First-principles data

| formula | space group | functional | ΔEf [eV per atom] | experiment |
|---|---|---|---|---|
| HgAl2GeSb4 | I-42m | r2SCAN meta-GGA | -0.09 | - |
| BaLaSbSe | R3m | HSE06 hybrid DFT | -1.82 | - |
| NbGaAl4 | P6_322 | r2SCAN meta-GGA | -0.17 | - |
| Sr3RuO5 | P4/mmm | r2SCAN meta-GGA | -2.48 | - |
| Tl2TiO3 | Pnma | r²SCAN+U | -2.08 | - |
| Cs2HgSiTe4 | C2/c | r²SCAN+rVV10 | -0.69 | - |
| WSi2 | Fddd | r2SCAN meta-GGA | -0.29 | WSi2 (I4/mmm): formation enthalpy -22.4 kcal/mol, or -0.324 eV/atom (298 K) |
| HgAs2 | P63/mmc | optB86b-vdW | 0.04 | - |